AlN, Ti replacing Al paired with Zr replacing Al by r2SCAN → lowest calculated energy vs. the NN pair (charge +2, separation 4.37 Å) -0.14 eV
monoclinic HfO2 (P21/c), N replacing O paired with Sr replacing Hf by r2SCAN → lowest calculated energy vs. the NN pair (charge -3, separation 3.84 Å) -0.43 eV, lowest calculated energy vs. the NN pair (charge -3, separation 4.02 Å) -0.40 eV, lowest calculated energy vs. the NN pair (charge -3, separation 4.24 Å) -0.40 eV, lowest calculated energy vs. the NN pair (charge -3, separation 4.36 Å) -0.43 eV, lowest calculated energy vs. the NN pair (charge -3, separation 4.45 Å) -0.38 eV, lowest calculated energy vs. the NN pair (charge -3, separation 4.49 Å) -0.17 eV
monoclinic ZrO2, Al replacing Zr paired with Ge replacing Zr by r2SCAN → lowest calculated energy vs. the NN pair (charge -1, separation 4.56 Å) 0.16 eV
wurtzite GaN (P63mc), As on N's site next to As on N's site by r2SCAN → lowest calculated energy vs. the NN pair (charge 0, separation 4.5 Å) -0.11 eV
4H-SiC, Ga replacing Si paired with Sc replacing Si by r2SCAN → lowest calculated energy vs. the NN pair (charge -2, separation 4.36 Å) -0.20 eV
monoclinic Ga2O3, Ca replacing Ga paired with Ge replacing Ga by r2SCAN → lowest calculated energy vs. the NN pair (charge 0, separation 4.47 Å) 0.18 eV